Calculated properties

formula & case & functional & remark & stable charge with the Fermi level at the VBM of amorphous In3GaZn2O8 [e] & stable charge with the Fermi level at the CBM of amorphous In3GaZn2O8 [e] \\
\hline
V_O + H near the interface of a-HfO2 on a-In3GaZn2O8 & depth in a-In3GaZn2O8 = 2.9 Å, relative to interface 1 & TASK & one site in one model; shallow levels aren't counted; the passivant doesn't stay bonded at the defect; includes a wider rearrangement of the stack; its depth differs with its charge & 3 & 1 \\
V_O + N near the interface of a-Al2O3 on a-In3GaZn2O8 & depth in a-In3GaZn2O8 = 2.6 Å, relative to interface 1 & TASK & one site in one model; shallow levels aren't counted; includes a wider rearrangement of the stack & 3 & -1 \\